Computed values

Calculations on dissociation of adsorbed AlI3 into AlI2* and I* on the Al/Rh-terminated (110) surface of RhAl at an I precoverage of 4.9 nm⁻² (1.01 nm² cell) with rev-vdW-DF2 (remark: this method missed its lab check on clean surfaces' barriers; an adsorbed state may be short-lived; the barrier may be too high, as the path starts above the reactants' lowest state; no saddle, and the path may rise further) yield an energy of the proposed path's top above the adsorbed reactant of 0.39 eV.

With rev-vdW-DF2, we obtain for the reaction TiCpCl3* → Ti(cyclo[CCHCHCHCH])Cl3* + H* on Si-terminated C54-TiSi2(111) precovered with 8.8 Si per nm² (1.36 nm² cell) (remark: this method missed its lab check on clean surfaces' barriers; the barrier may be far too high, as the top wasn't joined to the reactant; no saddle, as the path falls straight to the products) an energy of the proposed path's top above the adsorbed reactant of 1.04 eV and an energy of the proposed path's top relative to the gas-phase reactant of 0.46 eV.

With RPBE//rev-vdW-DF2, we obtain for the reaction O3* → O2* + O* on Rh(211) precovered with 2.8 CH2CHCH2 per nm² (1.07 nm² cell) (remark: an adsorbed state may be short-lived; it may split as it lands; the layer rearranges into a higher form than its reference, and a lower one may exist; no saddle, as the path falls straight to the products) an energy of the proposed path's top above the adsorbed reactant of 0.07 eV.

With RPBE//rev-vdW-DF2, we obtain for the reaction AlH3(N(CH3)3)* → AlH3* + N(CH3)3* on Al/Sc-terminated Al3Sc(111) precovered with 5.2 I per nm² (1.16 nm² cell) (remark: the layer rearranges into a higher form than its reference, and a lower one may exist; no saddle was found on the path; the reactant is unbound in this method, so this means little) an energy of the proposed path's top above the adsorbed reactant of 0.66 eV.

Calculations on the decomposition of SiHCl3* to SiHCl2* + Cl* over silicon-terminated tetragonal MoSi2(112) with preadsorbed molybdenum (19.4 atoms/nm²) (1.24 nm² cell) with RPBE//rev-vdW-DF2 (remark: an adsorbed state may be short-lived; it may split as it lands; no saddle was found on the path; further bonds break past the saddle) yield an energy of the proposed path's top above the adsorbed reactant of 0.50 eV.

With r2SCAN+rVV10//rev-vdW-DF2, we obtain for the fragmentation of surface-bound Mo(C6H6)2(NH3) into surface-bound Mo(C6H6)2 and NH3 on the (001) face of beta-Mo2N terminated by molybdenum and nitrogen (remark: the same calculation in rev-vdW-DF2 missed its lab check; an adsorbate's ring lies on the surface, and has nearly left its metal; no saddle, as the path falls straight to the products; the top lies below the separated reactants or products) an energy of the proposed path's top above the adsorbed reactant of 0.76 eV.

With rev-vdW-DF2, we obtain for BH3* → BH2* + H* on Ir(111) with 1.9 hfac ligands per nm² preadsorbed (1.61 nm² cell, hfac: hexafluoroacetylacetonate) (remark: this method missed its lab check on clean surfaces' barriers; no saddle was found on the path) an energy of the proposed path's top above the adsorbed reactant of 0.21 eV and an energy of the proposed path's top above the separately adsorbed products of 0.16 eV.

Calculations on the dissociation of adsorbed AlHF2 into adsorbed AlHF and F on Pt(111) with rev-vdW-DF2 (remark: this method missed its lab check; no saddle was found on the path) yield an energy of the proposed path's top above the adsorbed reactant of 1.22 eV and an energy of the proposed path's top relative to the gas-phase reactant of 0.31 eV.